Calculated properties

Calculations on Au substituting for Ag in AgBiF5 (C2/c) (1 in 4) with HSE06 (remark: doubtful: the cell isn't fully relaxed) yield an electronic density of states near the Fermi level (within about 0.4 eV) of 0.003 states/eV per atom.